Sc₂O₂Te in I4/mmm, No. 139, -2% uniaxial deformation along [001] by GGA-PBE -> energy relative to the unstrained structure 2.848 meV per atom, axial stress under uniaxial loading (tensile positive) -2.691 GPa
Ru₂CTe in Pmn2₁, No. 31, biaxially strained by +1.6% in the (001) plane, cell otherwise fixed by PET-OMAD-S (machine-learned potential) -> energy relative to the unstrained structure 9.644 meV per atom, average in-plane stress (tensile positive) 6.103 GPa
Pd4GeSi3 in Pm, -1% uniaxial strain along [100] by MACE-MPA-0 (machine-learned potential) -> energy relative to the unstrained structure 0.745 meV per atom, axial stress under uniaxial loading (tensile positive) -1.589 GPa
intermetallic LaCd₄ in I4/mmm, No. 139, strained +3.6% in shear between [100] and [001] by PET-OMAD-S (machine-learned potential) -> energy relative to the unstrained structure 2.860 meV per atom, shear stress τ 0.994 GPa
dimolybdenum nitride (Mo₂N) in I4₁/amd, No. 141, +1% uniaxial deformation along [001] by CHGNet 0.3.0 (machine-learned potential) -> energy relative to the unstrained structure 0.313 meV per atom, axial stress under uniaxial loading (tensile positive) 0.638 GPa
intermetallic TaRuIrCo in Pmmm, No. 47, biaxially strained by -0.5% in the (100) plane by PET-OMat-S (machine-learned potential) -> energy relative to the unstrained structure 0.725 meV per atom, average in-plane stress (tensile positive) -1.683 GPa
barium titanate (BaTiO₃) in I4/m, No. 87, biaxially strained by +2% in the (001) plane, cell otherwise fixed by GGA-PBE -> energy relative to the unstrained structure 4.352 meV per atom, average in-plane stress (tensile positive) 2.423 GPa
intermetallic CoPt₂Cu₂ in R3m, No. 160, -1.5% uniaxial deformation along [112̄0] by PET-OMat-S (machine-learned potential) -> energy relative to the unstrained structure 2.452 meV per atom, axial stress under uniaxial loading (tensile positive) -4.026 GPa
In₄PAs₃ in P4̄3m, No. 215, under uniaxial strain of +1.6% in the [111] direction, other dimensions fixed by MS2 -> energy relative to the unstrained structure 2.405 meV per atom, axial stress under uniaxial loading (tensile positive) 1.770 GPa
AgGaSeTe in Cc, No. 9, biaxially strained by +2.4% in the (001) plane by GGA-PBEsol -> energy relative to the unstrained structure 4.699 meV per atom, average in-plane stress (tensile positive) 1.164 GPa
PbZnTe₂ (lead zinc telluride), isolated sheet, biaxial strain ε∥ = +1% by PET-MAD-S 1.6 (machine-learned potential) -> energy relative to the unstrained structure 1.675 meV per atom, average in-plane stress (tensile positive) 0.642 N/m
CdSeO3 in Pnma, +0.8% biaxial strain in the (010) plane by GGA-PBEsol -> energy relative to the unstrained structure 0.541 meV per atom, average in-plane stress (tensile positive) 0.931 GPa